Calculated properties

formula  symmetry  system  method  remark  result
the gas-phase ion-pair formation e⁻ + AlH2(nBu) → AlH(nBu)⁺ + H⁻ + e⁻  -  -  PBE0-D3(BJ)//ωB97X-D3(BJ)  not checked against measurements  0 K thermochemical threshold energy 8.81 eV
β-molybdenum trichloride  -  -  RPBE//rev-vdW-DF2  not checked against measurements; open d shells are described poorly without a U  ΔHf(298 K) from Mo(s) and Cl₂(g, 1 bar), harmonic approximation -0.790 eV/atom
amorphous Si₃N₄ with areal densities of 4.3 × 10¹⁴ NH₂/cm² and 4.3 × 10¹⁴ NH/cm²  -  surface N atom (bonded to 2 H and Si, and to Hf of the adsorbate; 0.1 Å above the adsorbate-free surface's top heavy atom) beside intact adsorbed HfF4, coverage 0.86 per nm²  r²SCAN+rVV10  one small patch, and a learned potential made the glass; the surface is metastable, as it has a lower form  N–H bond length 1.02 angstrom; N–Si bond length 1.78 angstrom; length of the N-Hf bond to the adsorbed species 2.37 angstrom
SiBCN glass (H atomic fraction 8%, model stoichiometry Si₂₈B₂₄N₅₄C₈H₁₀)  -  reaction Si-C + NH3 → Si-NH2 + H-C of one molecule with one Si-C bond, at one 1.81 Å bond picked as typical, with the attacked Si bonded to 2 N and 2 C, and the leaving C to 2 B and 2 Si at angles of 81°, 104° and 132° to the bond, before the molecule comes  r²SCAN+rVV10  the glass is a bond-switching model  net Bader charge of the silicon atom under attack 2.94 e; net atomic charge of the leaving C from Bader analysis -2.72 e
gas-phase reaction Mo(cyclo[CH2CHCHCHCHCHCH])(CO)2 + SiF(OH)(OSiH3)2 → MoH(cyclo[CH2CHCHCHCHCHCH])(OSiF(OSiH3)2)(CO)2  -  second reactant: a molecular model of a silanol beside a fluoride; surface modeled: silica  ωB97X-D3(BJ)  a species has a lower, rearranged form  Hirshfeld charge on Mo in the product 0.43 e
monoclinic zirconia  -  Mo substitutional on Zr (Mo_Zr), net spin 0 μB at charge +2 and 1 μB at charge +1  DD-r²SCAN + one-dimensional multiphonon theory with HSE06 coupling  the host also self-traps holes; other routes probably dominate; depends on where the coupling is taken; such values missed their lab check badly, and real capture can be far faster  direct NMP hole capture cross section, 300 K, charge state +1 1.4e-24 cm²
wurtzite-type ZnO with beryllium substituted on 33.3% of the cation sites  -  stress-free, one quasi-random Zn32Be16O48 cell, single domain  DFT (r2SCAN)  not checked against measurements  e33 0.82 C/m2; e31 -0.54 C/m2; e15 -0.37 C/m2; e31,eff of a substrate-clamped thin film -0.90 C/m2
(0001)-oriented graphite  -  one impact of a neutral 5 eV Ar atom, incident at 45° from the normal, on a line that passes 1.90 Å from C at the top and 0.92 Å from C at the top, slab at 0 K, depths below the host's highest atom, negative above it  r²SCAN molecular dynamics  one trajectory, not a mean  depth of the impinging particle after 80.6 fs of simulation time -2.21 angstrom; depth of the impinging particle after 98.8 fs of simulation time -2.50 angstrom; depth of the impinging particle after 117 fs of simulation time -2.83 angstrom; depth of the impinging particle after 135.2 fs of simulation time -3.17 angstrom; depth of the impinging particle after 153.3 fs of simulation time -3.52 angstrom
the gas-phase dissociative ionization e⁻ + ZnMe(nPr) → ZnMe⁺ + nPr + 2 e⁻  -  -  ωB97M-V//ωB97X-D3(BJ)  not checked against measurements  0 K thermochemical threshold energy 10.17 eV
amorphous Al2O3 with 7.2 OH per nm²  -  reaction [C2H3O2]* + MoOF4 → F* + [C2H3O2]MoOF3* at a full inhibitor layer of acetic acid (bound by AcOH + OH* → C2H3O2* + H2O; 5.4 per nm²), less one molecule per cell,, 1.11 nm² cell, gas at 10 Pa  transition-state theory on r²SCAN+rVV10  not checked against measurements; an unconfirmed saddle; one patch of a glass that a learned potential made; the reference layer relaxed to a lower form; the slab has a lower form; with estimated vibrations  log10(ν / s⁻¹) of the reaction out of the adsorbed state at 400 °C 13.2; base-10 logarithm of the unimolecular rate constant from the adsorbed state in s⁻¹ at 400 °C 6.9
Cu3Au-type Rh₃Hf  -  -  r²SCAN+SOC  not checked against measurements  ρ₀λ product (constant mean free path approximation) 7.49 ×10⁻¹⁶ Ω m²
H interstitial in amorphous In-Zn-O (In:Zn = 1:1)  -  mean over sites  HSE06 (relaxed in HSE06)  a learned potential made the glass; not checked against measurements; leaves out levels buried in the valence band, so may be too shallow; some of its traps are shallow in r2SCAN, and may ionise in a larger cell  filled Kohn-Sham defect level relative to the conduction band minimum (charge -1, as a hydroxyl beside two trapped electrons) -0.68 eV
tetragonal barium titanate  P4mm, tetragonal  P substitutional on O (P_O), on the 1b site with 2 Ti neighbours at a mean 2.05 Å  DFT (r2SCAN)  the perfect host is probably unstable at 0 K  net atomic charge of P from Bader analysis, defect charge state +5 2.69 e; net atomic charge of P from Bader analysis, defect charge state +3 1.17 e; net atomic charge of P from Bader analysis, defect charge state -1 -1.19 e
bare rutile TiO2(110)  -  ligand transfer O* + SOCl2 → O-SOCl* + Cl*, which hands Cl to a top Ti atom (originally bonded to 5 O), 1.15 nm² cell  r²SCAN+rVV10  sensitive to the slab's thickness  length of the newly formed Cl-Ti bond in the product 2.23 angstrom; length of the newly formed S-O bond in the product 1.55 angstrom
MgCl₂(s)  R-3m  etch reaction MgCl2(s) + 2 NH3(g) → MgCl2(NH3)2(g)  ωB97M-V//r²SCAN+rVV10  only r2SCAN+rVV10 has a lab check's verdict  ΔE_rxn per atom removed (overall reaction) 0.34 eV
amorphous Ta₂O₅ with 4.7 OH/nm²  -  reaction O-[C3H9Si]* + Ru(EtCp)2 → O-Ru(EtCp)* + [C3H9Si]EtCp (Ru(EtCp)2 = bis(ethylcyclopentadienyl)ruthenium) at a full inhibitor layer of (dimethylamino)trimethylsilane (bound by SiMe3(NMe2) + H* → SiC3H9* + C2H7N; 3.9 per nm²), less one molecule per cell,, 1.27 nm² cell, gas at 10 Pa  transition-state theory on r²SCAN+rVV10  not checked against measurements; a higher saddle may lie on the way; crowded by its periodic images; from a constrained structure, not a true saddle; one patch of a glass that a learned potential made; the slab has a lower form; with estimated vibrations  lg(r_net / s⁻¹) per site, competing pathways excluded, T = 150 °C -31.5; lg(r_net / s⁻¹) per site, competing pathways excluded, T = 250 °C -25.6; lg(r_net / s⁻¹) per site, competing pathways excluded, T = 350 °C -21.8